DFT results

- PbHfO3 (Pbam): r2SCAN meta-GGA formation energy -2.76 eV/atom
- BaGdAgFeO5 (P4mm): r²SCAN+U formation energy -2.25 eV/atom